hexagonal GaGe3N5 in P-6 | r2SCAN | enthalpy of formation -0.10 eV per atom
orthorhombic BeB2O4 in Pmn2_1 | r2SCAN | enthalpy of formation -2.62 eV per atom
rhombohedral InGeTe in R-3m | rev-vdW-DF2 | enthalpy of formation -0.16 eV per atom
monoclinic ZrCuLaN2 in Pm | r2SCAN | enthalpy of formation -1.35 eV per atom
CrNb9O7 in P4/mmm | r2SCANh | enthalpy of formation -1.80 eV per atom
orthorhombic zirconium monoboride in Cmcm | r2SCAN | enthalpy of formation -0.73 eV per atom
triclinic NbBiSb2Te6 in P-1 | r2SCAN+rVV10 | enthalpy of formation -0.25 eV per atom
Ca3ZnCoO6 in Cmcm | r2SCAN+U | enthalpy of formation -2.32 eV per atom
Ag2GaBO4 in Pmn21 | r2SCAN | enthalpy of formation -1.48 eV per atom
Mn3RuGaSb5 in P63mc | r2SCAN+rVV10 | enthalpy of formation -0.13 eV per atom
tetragonal Co5MnSc2B2 in P4/mbm | r2SCAN | enthalpy of formation -0.41 eV per atom
monoclinic WTiN3 in C2/m | r2SCAN | enthalpy of formation -1.00 eV per atom
orthorhombic RuNiZnO4 in Imm2 | r2SCAN+U | enthalpy of formation -1.38 eV per atom
Li2CoCrO4 in R-3m | r2SCAN+U | enthalpy of formation -2.05 eV per atom
tetragonal Yb2LaN3 in P4mm | r2SCAN | enthalpy of formation -1.49 eV per atom
rhombohedral ordered Sn0.5Ge0.5Te in R-3m | r2SCAN+rVV10 | enthalpy of formation -0.13 eV per atom
rhombohedral Rh2CoF12 in R-3 | r2SCAN+U+rVV10 | enthalpy of formation -1.71 eV per atom
tetragonal Co5Y3Ca2C5 in P4_2/mmc | r2SCAN | enthalpy of formation -0.19 eV per atom
rhombohedral Gd2Sr2O5 in R-3m | r2SCAN | enthalpy of formation -3.37 eV per atom
monoclinic RuLaB in P2_1/c | r2SCAN | enthalpy of formation -0.44 eV per atom
orthorhombic MoCeO3 in Pnma | r2SCAN+U | enthalpy of formation -2.94 eV per atom
tetragonal Ti4ZrLa2N8 in I4/mmm | r2SCAN | enthalpy of formation -1.68 eV per atom
triclinic MoHfO5 in P-1 | r2SCAN+rVV10 | enthalpy of formation -2.81 eV per atom
Sr4As2Te in I-42d | r2SCAN+rVV10 | enthalpy of formation -1.58 eV per atom
monoclinic In2AsN in P2_1 | r2SCAN+rVV10 | enthalpy of formation -0.20 eV per atom
monoclinic WPtCl6 in C2/m | r2SCAN | enthalpy of formation -0.86 eV per atom
FeGaGe in Fddd | r2SCAN | enthalpy of formation 0.03 eV per atom
orthorhombic VBeCsS3 in Cmcm | r2SCAN | enthalpy of formation -1.29 eV per atom
CrFe4SiB2 in I4/mcm | r2SCAN | enthalpy of formation -0.21 eV per atom
MoNi3As3 in P63mc | r2SCAN+rVV10 | enthalpy of formation -0.20 eV per atom
monoclinic RhMnLaO4 in P2_1/c | r2SCAN+U | enthalpy of formation -2.25 eV per atom
tetragonal ZnIr2Nb in I4/mmm | r2SCAN | enthalpy of formation -0.57 eV per atom